{"formula": "ordered PbTe0.5Se0.5", "sg": "R-3m", "xc": "r2SCAN+rVV10", "average volume per atom [Å³/atom]": 31}
{"formula": "hexagonal Zn (0001) contact on rhombohedral KLaTe2 (10-14), fit 2", "xc": "r2SCAN+rVV10 with HSE06 band edges", "remark": "this method failed a lab check: a barrier's change between two metals on one substrate", "Φ_Bn [eV]": 0.845, "Φ_Bp [eV]": 1.11}
{"formula": "film of cubic ZnS (110) on rhombohedral Sb2Te3 (0001)", "xc": "r2SCAN+rVV10", "work of separation [J/m²]": 0.265, "minimum interfacial distance [Å]": 3.40, "interfacial dipole energy [eV]": 0.217}
{"formula": "film of cubic GaN (100) on cubic NbRuSb (100), fit 2", "xc": "r2SCAN+rVV10 with HSE06 band edges", "VBM of GaN relative to NbRuSb [eV]": -1.78, "CBM of GaN relative to NbRuSb [eV]": 0.233}
{"formula": "film of cubic Si (110) on β-YSF (10-10)", "xc": "r2SCAN+rVV10", "work of separation [J/m²]": 0.802, "minimum interfacial distance [Å]": 1.83, "interfacial dipole energy [eV]": 1.04}
{"formula": "hexagonal Mo2GaC (0001) contact on chalcopyrite CuAlTe2 (103)", "xc": "r2SCAN+rVV10 with HSE06 band edges", "remark": "this method failed a lab check: a barrier's change between two metals on one substrate", "Φ_Bn [eV]": 1.68, "Φ_Bp [eV]": 0.430}
{"formula": "film of tetragonal K2HgO2 (001) on cubic Ge (110), fit 2", "xc": "r2SCAN+rVV10 with HSE06 band edges", "VBM of K2HgO2 relative to Ge [eV]": -0.894, "CBM of K2HgO2 relative to Ge [eV]": 1.72}
{"formula": "Ti2Si", "sg": "I4/mcm", "xc": "r2SCAN meta-GGA", "volumetric mass density [g cm⁻³]": 4.44, "decomposition energy (negative if stable) [meV/atom]": -1, "cohesion energy [eV atom⁻¹]": 5.39, "density of states at the Fermi level [per eV per atom]": 0.43}